Simulation summary

Task: estimate the GGA-PBEsol result for InGa₂N₃ (space group Imm2, #44) (ε_biax = +2% in the (100) plane).
Answer: calculated bandgap 0.42 eV